{"formula": "PdMn3", "sg": "Pm-3m, #221", "xc": "HISS", "magnetization M [μB per atom]": 3.01}